Simulation summary

Calculations on the reaction C2H5O* + H2O → EtOH + OH* at a full inhibitor layer of ethanol (bound by EtOH + OH* → C2H5O* + H2O; 3.4 per nm²) on a-SiO2 (4.1 OH/nm²) (1.45 nm² cell, gas at 10 Pa) with transition-state theory on r2SCAN+rVV10 (remark: this method missed its lab check on layers' densities and losses; one patch of a glass that a learned potential made; the slab has a lower form) yield an Arrhenius activation energy for desorption of the gaseous product at 250 °C of 0.48 eV, a log10 of the pre-exponential of the product desorption step in s⁻¹ at 250 °C of 16.2 and a log10[k_des(product) (s⁻¹)] at 250 °C of 11.6.

With transition-state theory on r2SCAN+rVV10, we obtain for the reaction [C2H5O]* + MoOCl4 → Cl* + [C2H5O]MoOCl3 at a full inhibitor layer of ethanol (bound by EtOH + OH* → C2H5O* + H2O; 5.4 per nm²), less one molecule per cell, on a-Al2O3 (7.2 OH/nm²) (1.11 nm² cell, gas at 10 Pa) (remark: not checked against measurements; in the adsorbed product the ligand only bridges to the surface; one patch of a glass that a learned potential made; the slab has a lower form; with estimated vibrations) an Arrhenius activation energy for desorption of the gaseous product at 400 °C of 0.98 eV, a log10 of the pre-exponential of the product desorption step in s⁻¹ at 400 °C of 18.9 and a log10[k_des(product) (s⁻¹)] at 400 °C of 11.6.

With transition-state theory on rev-vdW-DF2//r2SCAN+rVV10, we obtain for the reaction [C5H7O2]* + Mo(C6H6)2 → [C5H7O2]Mo(C6H6)* + C6H6 at a full inhibitor layer of acetylacetone (enol) (bound by Hacac + NH2* → C5H7O2* + NH3; 3.4 per nm²) on amorphous Si3N4, surface groups: 4.3 NH2/nm² + 4.3 NH/nm² (1.16 nm² cell, gas at 10 Pa) (remark: not checked against measurements; its edge-sharing tetrahedra may be unusually reactive; one patch of a glass that a learned potential made; the slab has a lower form; with estimated vibrations) an Arrhenius activation energy for desorption of the gaseous product at 250 °C of 0.37 eV and a log10[k_des(product) (s⁻¹)] at 250 °C of 12.8.

Calculations on the reaction [C4H9S]* + MoCl5 → Cl* + [C4H9S]MoCl4 at a full inhibitor layer of butanethiol (bound by BuSH + OH* → C4H9S* + H2O; 4.1 per nm²) on amorphous WO3 with an OH density of 4.1 nm⁻², as a model of native W oxide (1.46 nm² cell, gas at 10 Pa) with transition-state theory on optB88-vdW//r2SCAN+rVV10 (remark: not checked against measurements; a structure isn't fully relaxed; one patch of a glass that a learned potential made; other bonds change too; with estimated vibrations) yield an Arrhenius activation energy for desorption of the gaseous product at 400 °C of 1.17 eV and a log10[k_des(product) (s⁻¹)] at 400 °C of 10.3.

With transition-state theory on r2SCAN+rVV10, we obtain for the reaction O-H* + Ru(EtCp)(dmpd) → O-Ru(EtCp)* + Hdmpd (Ru(EtCp)(dmpd) = (2,4-dimethylpentadienyl)(ethylcyclopentadienyl)ruthenium) on a-TiO2 (4.1 OH/nm²) (1.46 nm² cell, gas at 10 Pa) (remark: not checked against measurements; one patch of a glass that a learned potential made) an Arrhenius activation energy for desorption of the gaseous product at 250 °C of 1.80 eV, a log10 of the pre-exponential of the product desorption step in s⁻¹ at 250 °C of 20.3 and a log10[k_des(product) (s⁻¹)] at 250 °C of 2.9.

With transition-state theory on rev-vdW-DF2//r2SCAN+rVV10, we obtain for the reaction OH* + Hhfac → hfac* + H2O (Hhfac = hexafluoroacetylacetone (enol)) on a-HfO2 (6.7 OH/nm²) (1.19 nm² cell, gas at 10 Pa) (remark: not checked against measurements; one patch of a glass that a learned potential made; other bonds change too; with estimated vibrations) an Arrhenius activation energy for desorption of the gaseous product at 250 °C of 1.64 eV and a log10[k_des(product) (s⁻¹)] at 250 °C of -0.7.

With transition-state theory on rev-vdW-DF2//r2SCAN+rVV10, we obtain for the reaction Ru(cymene)(chd) → Ru(cymene)* + chd (with one of the surface's OH pulled off it and onto the Ru in the product's settled form; Ru(cymene)(chd) = (1,3-cyclohexadiene)(p-cymene)ruthenium) on Cu2O(100) with 5.6 bridging OH per nm² (a model of copper's native oxide) (1.43 nm² cell, gas at 10 Pa) (remark: not checked against measurements; with estimated vibrations) an Arrhenius activation energy for desorption of the gaseous product at 250 °C of 0.62 eV and a log10[k_des(product) (s⁻¹)] at 250 °C of 10.0.

With transition-state theory on rev-vdW-DF2//r2SCAN+rVV10, we obtain for the reaction O-H* + MoOCl4 → O-MoOCl3* + HCl on amorphous Si2N2O surface terminated with 1.7 NH2, 3.4 OH and 3.4 NH groups per nm² (1.18 nm² cell, gas at 10 Pa) (remark: not checked against measurements; its edge-sharing tetrahedra may be unusually reactive; one patch of a glass that a learned potential made; the adsorbed by-product has given its proton to another atom; the slab has a lower form) an Arrhenius activation energy for desorption of the gaseous product at 250 °C of 0.44 eV and a log10[k_des(product) (s⁻¹)] at 250 °C of 12.4.

Calculations on the reaction [C5H7O2]* + Mo(C6H6)2 → [C5H7O2]Mo(C6H6)* + C6H6 at a full inhibitor layer of acetylacetone (enol) (bound by Hacac → C5H7O2* + ½ H2; 3.4 per nm²), less one molecule per cell, on clean (100)-oriented TiN surface (1.78 nm² cell, gas at 10 Pa) with transition-state theory on r2SCAN+rVV10 (remark: not checked against measurements; with estimated vibrations) yield an Arrhenius activation energy for desorption of the gaseous product at 250 °C of 0.34 eV, a log10 of the pre-exponential of the product desorption step in s⁻¹ at 250 °C of 15.9 and a log10[k_des(product) (s⁻¹)] at 250 °C of 12.6.

With transition-state theory on ωB97M-V//r2SCAN+rVV10, we obtain for the reaction Si-H* + SiH3Cl → Si-Cl* + SiH4 on Si(110), with one H on each top Si atom (1.25 nm² cell, gas at 10 Pa) (remark: not checked against measurements) an Arrhenius activation energy for desorption of the gaseous product at 250 °C of 0.04 eV and a log10[k_des(product) (s⁻¹)] at 250 °C of 12.3.

Calculations on the reaction O-H* + SiMe3(NMe2) → O-SiMe3* + HNMe2 (SiMe3(NMe2) = (dimethylamino)trimethylsilane) on hydroxylated (-111) surface of monoclinic ZrO2, with 4.5 bridging OH groups per nm² (1.33 nm² cell, gas at 10 Pa) with transition-state theory on r2SCAN+rVV10 (remark: not checked against measurements) yield an Arrhenius activation energy for desorption of the gaseous product at 250 °C of 0.37 eV, a log10 of the pre-exponential of the product desorption step in s⁻¹ at 250 °C of 16.0 and a log10[k_des(product) (s⁻¹)] at 250 °C of 12.5.

Calculations on the reaction C5H13O3Si* + H* → C5H14O3Si at a full inhibitor layer of trimethoxy(propyl)silane (bound by Si(nPr)(OMe)3 + H* → SiC5H13O2* + CH4O; 1.6 per nm²) on amorphous Ta2O5 with 4.7 OH per nm² (1.27 nm² cell) with transition-state theory on ωB97M-V//r2SCAN+rVV10 (remark: r2SCAN+rVV10 missed its lab check on layers' densities and losses; one patch of a glass that a learned potential made; other bonds change too; the slab has a lower form) yield an Arrhenius activation energy for desorption of the gaseous product at 250 °C of 1.91 eV and a log10[k_des(product) (s⁻¹)] at 250 °C of 2.8.

With transition-state theory on rev-vdW-DF2//r2SCAN+rVV10, we obtain for the reaction [C5H4N]* + Mo(CO)6 → [C5H4N]Mo(CO)5* + CO at a full inhibitor layer of pyridine (bound by pyridine → C5H4N* + ½ H2; 4.6 per nm²) on bare Mo(110) (1.54 nm² cell, gas at 10 Pa) (remark: not checked against measurements; with estimated vibrations) an Arrhenius activation energy for desorption of the gaseous product at 250 °C of 0.71 eV and a log10[k_des(product) (s⁻¹)] at 250 °C of 12.2.